When AlGaP2 in R3m, no. 160 is calculated with PBE, the volume is 20.9 Å³/atom.